Simulation summary

Crystal & Space group & Method & Result \\
\hline
BaHg & Pm-3m & GGA-PBE & total magnetic moment per atom 0.00 μB/atom \\
CsLiHfSe3 & Cmcm & r²SCAN+rVV10 & total magnetic moment per atom 0.00 μB/atom \\
BaNi2P2 & I4/mmm & r²SCAN, from the Fermi surface & ⟨ωp⟩ 4.96 eV \\
AgZnF3 & Pm-3m & r²SCAN & calculated band gap 2.04 eV \\
TiTaRu2 & Fm-3m & r²SCAN with the coupling to phonons & linear specific heat coefficient at the r2SCAN level 11.59 mJ/(mol K²) \\
ErNb4C5 & R-3m & PBEsol with the coupling to phonons & electronic heat capacity coefficient γel 13.22 mJ/(mol K²) \\
Sn2SbTe & R-3m & r²SCAN & calculated band gap 0.00 eV \\
SrBePF & P4/nmm & r²SCAN & crystal density 3.73 g/cc; crystal binding energy relative to isolated atoms 4.60 eV per atom \\